Within PBEsol, CaIn2O4 (calcium indium oxide) (I4/mmm, tetragonal) is found to have a hole effective mass (harmonic mean over directions) of 1.538 m₀.
Within PBEsol, MgPb3Hg2Te6 (magnesium lead mercury telluride) (C2, monoclinic) (remark: doubtful) is found to have a hole effective mass (harmonic mean over directions) of 0.635 m₀.
C4H6N4O3Se2 (P-1) (-1.6% biaxial strain in the (100) plane) was studied in r2SCAN+D3(BJ)-ATM (remark: doubtful), where its hole effective mass (harmonic mean over directions) equals 5.885 m₀.
CuAuAl2Se4 (I-4) (at 2 GPa) was studied in MVS, where its hole effective mass (harmonic mean over directions) equals 0.710 m₀.
BCdH5 (C2/c, monoclinic) was studied in SOGGA, where its hole effective mass (harmonic mean over directions) equals 0.826 m₀.
C6H4F4Br2N2 (P-1, triclinic) was studied in HSE06+D3 (remark: doubtful), where its hole effective mass (harmonic mean over directions) equals 2.114 m₀.
Within r2SCAN, O8SSeTe2 (Cm, monoclinic) is found to have a hole effective mass (harmonic mean over directions) of 3.493 m₀.
RuBi4Br2 (ruthenium bismuth bromide) (I4/m, tetragonal) (biaxially strained by +1% in the (110) plane) was studied in vdW-DF-cx (remark: doubtful: the cells may differ in a second way, such as a distortion that only some of them made, so their differences needn't come from the stated change), where its hole effective mass (harmonic mean over directions) equals 2.715 m₀.